First-principles data

Within HSE06, a vanadium-on-Hf substitution in monoclinic hafnium oxide (space group P21/c) (charge +2, spin 1/2, about C1 symmetry, nucleus: O with 3 Hf at 2.14 to 2.20 Å and 1 O at 2.44 Å, with the most spin) (remark: a lower, rearranged state exists) is found to have a ¹⁷O isotropic hyperfine coupling constant of -49.6 MHz, an anisotropic ¹⁷O hyperfine coupling constant b (A∥ = a + 2b) of -117 MHz, a nuclear quadrupole coupling constant of ¹⁷O of -12.3 MHz, a η_Q of 0.04, a Voronoi atomic spin population ρ of 0.751 electrons and a site-projected net spin of s character (PAW sphere) of 0.012 electrons.

Within DD-PBE0 on HSE06 geometries, F_{O}-Nb_{Zr} in m-zirconia (charge +1, spin 1/2, on the O site with 3 Zr at a mean 2.09 Å, about C1 symmetry, nucleus: O with 1 Nb at 2.14 Å and 3 Zr at 2.16 to 2.28 Å, 2.14 Å from the atom with the most spin) is found to have a ¹⁷O isotropic hyperfine coupling constant of -0.01 MHz, an anisotropic ¹⁷O hyperfine coupling constant b (A∥ = a + 2b) of -4.39 MHz, a nuclear quadrupole coupling constant of ¹⁷O of -0.97 MHz and a Voronoi atomic spin population ρ of 0.032 electrons.

Si_{Al}-H_{i} in θ-alumina (charge +1, spin 1/2, on the Al site with 4 O at a mean 1.77 Å, about C1 symmetry, nucleus: O with 3 Al at 1.76 to 1.86 Å, 2.27 Å from the atom with the most spin) was studied in DD-PBE0 on HSE06 geometries (remark: this charge is never the stable one), where its ¹⁷O isotropic hyperfine coupling constant equals -28.6 MHz, its anisotropic ¹⁷O hyperfine coupling constant b (A∥ = a + 2b) equals -5.35 MHz, its nuclear quadrupole coupling constant of ¹⁷O equals 3.02 MHz and its Voronoi atomic spin population ρ equals 0.030 electrons.

Within DD-PBE0 on HSE06 geometries, F on O's site next to Si on Hf's site in HfZrO4 (space group Pc) (polar orthorhombic phase, Hf and Zr in alternate (001) planes, charge 0, spin 1/2, on the O site with 2 Hf and 1 Zr at a mean 2.11 Å, about C1 symmetry, nucleus: O with 1 Si at 1.72 Å, 2 Zr at 2.28 to 2.30 Å and 1 Hf at 2.34 Å, 1.72 Å from the atom with the most spin) (remark: this charge is never the stable one) is found to have a ¹⁷O isotropic hyperfine coupling constant of -59.2 MHz, an anisotropic ¹⁷O hyperfine coupling constant b (A∥ = a + 2b) of -7.92 MHz, a nuclear quadrupole coupling constant of ¹⁷O of -2.93 MHz and a Voronoi atomic spin population ρ of 0.053 electrons.